With r2SCAN+rVV10, we obtain for Fe substituting for Ga (next to 1 Ga and 3 Se) in InGa3Te2Se2 [R3m] (1 in 12) (remark: doubtful: the moment doesn't fit the electron count, so bands are partly filled on this k-mesh) a net spin moment of the cell of 4.873 μB and a largest spin moment on one atom of 3.650 μB. With HISS, we obtain for a Mn substitutional on Cr (next to 1 Cr, 1 Se and 5 Te) in Cr5Se2Te6 [No. 12] (sublattice concentration 1/10) a net spin moment of the cell of 29.23 μB and a largest spin moment on one atom of 4.152 μB. Calculations on an Ag substitutional on Sc in wolframite-type O4ScTa (25% Ag doping) with TPSS yield a net spin moment of the cell of 2 μB and a largest spin moment on one atom of 0.751 μB. Calculations on a Pb substitutional on Ga in wurtzite-derived β-CuGaO2 (sublattice concentration 1/8) with r2SCAN+rVV10 yield a net spin moment of the cell of 1 μB and a largest spin moment on one atom of 0.336 μB.